Calculated properties

Ti2Ni4GaAl (space group #123) was studied in DFT-r2SCAN, where its formation energy equals -0.6 eV/atom.
Sr2TaO3N (space group Immm) was studied in DFT-r2SCAN, where its energy offset between the first and second valence bands equals 0.89 eV.
CsNpCl6 (space group #166) was studied in r2SCAN+U, where its size of the spin moment per neptunium atom with spin-orbit interaction included equals 2.04 μ_B.
C4H16B10 (space group C2/c) was studied in r2SCAN+rVV10, where its conduction-band effective mass at 6° from the c axis equals 1.3 mₑ, its electron effective mass along [010] equals 1.3 mₑ and its m_n* at 6° to the bc-plane normal equals 1.7 mₑ.
Within DFT-HSE06, CaY2ZrN4 (space group P2/m) is found to have a computed bandgap energy of 0.4 eV.
Li4RhSbO6 (space group C2) was studied in DFT-r2SCAN, where its formation energy equals -1.9 eV/atom.
Within DFT-r2SCAN, La2Pd4InSi3 (space group #115) is found to have a formation energy of -0.9 eV/atom.
Pt7InGe2Bi2 (space group #139) was studied in DFT-r2SCAN, where its V/N equals 20 Å³ per atom.